First-principles data

O vacancy in amorphous In–Ga–Zn–O with a cation ratio In:Ga:Zn of 1:3:2, mean over samples
functional: r2SCAN + transition-state theory
remark: a learned potential made the glass; not checked against measurements
activation energy of the defect's diffusivity at charge +2, 100 to 400 °C: 1.50 eV

oxygen vacancy in amorphous indium–gallium oxide (In:Ga atomic ratio 3:1), 180-atom sample no. 7
functional: HSE06 (relaxed in HSE06) + transition-state theory with r2SCAN prefactors
remark: a learned potential made the glass; not checked against measurements
activation energy of the defect's diffusivity at charge +2, 100 to 400 °C: 1.54 eV
log10 D$_0$ (cm²/s), q = +2, 100–400 °C: -3.3

H_i in a-In-Ga-Zn-O (In:Ga:Zn = 4:1:1), mean over samples
functional: HSE06 (relaxed in HSE06) + transition-state theory with r2SCAN prefactors
remark: a learned potential made the glass; the activation energy is too high, to judge by measurements
activation energy of the defect's diffusivity at charge +1, 100 to 400 °C: 1.35 eV

H_i in a-In-Ga-Zn-O (In:Ga:Zn = 1:2:1), 171-atom sample no. 6
functional: r2SCAN + transition-state theory
remark: a learned potential made the glass; the activation energy is too high, to judge by measurements
activation energy of the defect's diffusivity at charge +1, 100 to 400 °C: 1.20 eV
log10 D$_0$ (cm²/s), q = +1, 100–400 °C: -1.7

O vacancy in amorphous In–Ga–Zn–O with a cation ratio In:Ga:Zn of 3:1:2, 168-atom sample no. 6
functional: DD-PBE0 + transition-state theory with r2SCAN prefactors
remark: a learned potential made the glass; not checked against measurements; corrected for the glass's own relaxation; a lower path may be missing
activation energy of the defect's diffusivity at charge +2, 100 to 400 °C: 1.44 eV
log10 D$_0$ (cm²/s), q = +2, 100–400 °C: -1.1

O vacancy in amorphous In–Ga–Zn–O with a cation ratio In:Ga:Zn of 2:3:1, 174-atom sample no. 5
functional: HISS + transition-state theory with r2SCAN prefactors
remark: a learned potential made the glass; not checked against measurements
activation energy of the defect's diffusivity at charge +2, 100 to 400 °C: 1.69 eV
log10 D$_0$ (cm²/s), q = +2, 100–400 °C: -1.2

an O vacancy in amorphous In-Ga oxide (In:Ga = 1:1), mean over samples
functional: HSE06 (relaxed in HSE06) + transition-state theory with r2SCAN prefactors
remark: a learned potential made the glass; not checked against measurements
activation energy of the defect's diffusivity at charge +2, 100 to 400 °C: 1.37 eV

H_i in a-In-Ga-Zn-O (In:Ga:Zn = 5:1:6), 162-atom sample no. 3
functional: HISS + transition-state theory with r2SCAN prefactors
remark: a learned potential made the glass; the activation energy is too high, to judge by measurements; the highest saddle's energy is only estimated
activation energy of the defect's diffusivity at charge +1, 100 to 400 °C: 1.21 eV
log10 D$_0$ (cm²/s), q = +1, 100–400 °C: -1.5